Computed values

r2SCAN+rVV10 predicts that a surface Ru atom (bonded to 6 Al and 4 Ru, and to O and Mo of the adsorbate; 0.1 Å below the adsorbate-free surface's top heavy atom) beside reacted MoO2Cl2 (split into Cl2MoO (on Al and Ru) and O (on Al and Ru)) on bare RuAl(110) (coverage 1.00 per nm²) (remark: other products may be lower) has a shortest Ru–Al bond of 2.54 Å, a largest bond length d(Ru–Al) of 2.82 Å, a minimum Ru–Ru bond length of 2.81 Å, a longest Ru-Ru bond distance of 2.94 Å, a d(Ru–O_ads) of 2.08 Å and a d(Ru–Mo_ads) of 2.36 Å.